Calculated properties

compound & symmetry & method & remark & mixing energy relative to HfZrSSe3 and TiZrSSe3 in the Cm structure [meV per atom] \\
\hline
HfTiZr2S2Se6 & P1 & LDA & doubtful: it includes the strain energy of another functional's geometry & 3.749 \\